Calculated properties

| formula | space group | system | theory | intraband plasma energy ħω_p [eV] |
|---|---|---|---|---|
| Ti₂TlC MAX phase | - | wavelength: 633, thickness: 10 | r²SCAN, from the optical spectrum | 3.58 |
| Li4AuH3 | R-3m | - | r²SCAN, from the optical spectrum | 4.27 |
| SrY3Pd4 | Im-3m | wavelength: 633, thickness: 10 | PBEsol, from the optical spectrum | 5.67 |
| Li₄Au₂InSn | No. 122 | - | r²SCAN, from the optical spectrum | 6.02 |
| SrHgTl₂ | No. 123 | wavelength: 532, thickness: 10 | PBEsol, from the optical spectrum | 7.02 |
| AcGeTe4 | Pmn21 | wavelength: 633, thickness: 10 | r²SCAN+D4, from the optical spectrum | 4.62 |
| SrPt₂Al₂ | No. 139 | wavelength: 633, thickness: 10 | PBEsol, from the optical spectrum | 5.90 |
| Sc₂Ru₁₂P₇ | No. 174 | - | r²SCAN, from the optical spectrum | 2.03 |